First-principles data

When γ-AlTi (-1% uniaxial strain along [100]) is calculated with PBE, the lowest optical phonon at the zone centre (negative if imaginary) is 261.3 cm⁻¹.